crystal, space group, functional, remark, incompressibility [GPa]
NaAgGa2S4, No. 82, PBEsol, -, 55
AuAgCu, No. 44, SevenNet-l3i5 (machine-learned potential), doubtful: it relaxed to a cell whose proportions differ from the given one's by over 8%, 119
ZrNiSi, No. 74, SevenNet-l3i5 (machine-learned potential), -, 157
KRb3Br4F4, No. 38, PBEsol, -, 22